Computed values

O1-nickel(IV) oxide in P-3m1; r2SCAN+rVV10 (remark: doubtful); calculated min. direct gap 1.486 eV
MnO4 in P2/m, NSP calculation; rev-vdW-DF2; near-Fermi-level density of states (DOS, window half-width ≈ 0.4 eV) 0.676 states/eV per atom; energy relative to the FM-initialized state 81.74 meV per Mn atom
USb2O6 in P-3m1; HSE06; calculated min. direct gap 2.395 eV
Co3Si2 in P4/mmm; PBEsol; near-Fermi-level density of states (DOS, window half-width ≈ 0.2 eV) 0.759 states/eV per atom; spin polarization near the Fermi level -37.33 %; maximum atom-resolved spin moment 1.743 Bohr magnetons
AgAuAl2S4 in P2221; HSE06; effective mass of electrons 0.22 m₀
In4AsSb3 in Fmm2; HSE12s; calculated Eg 0.3 eV
Mn12Ge5 in R32; r2SCAN (remark: doubtful: it includes the strain energy of another functional's geometry); E_f 0.1 eV per atom
Tl2PdS2 in Cmc21; PET-OMat-S (machine-learned potential); E_f -0.4 eV per atom
CuBC4N4 (copper(I) tetracyanoborate) in P-43m; PBEsol; calculated min. direct gap 3.432 eV
In8As7Sb in P-4m2; HSE12; mean atomic volume 29 Å^3/atom
RuCoNi2Si8 in R-3m, external pressure of 6 GPa; GFN1-xTB (tight binding); mean atomic volume 14 Å^3/atom
TaRh2Al5 in I4/mmm, external pressure of 6 GPa; HSE06; C33 293.7 GPa; C44 121.3 GPa; νH 0.246; aggregate compressional wave velocity VP 6.677 km s⁻¹; polycrystalline transverse sound velocity 3.876 km s⁻¹; θD from elastic constants 529.5 K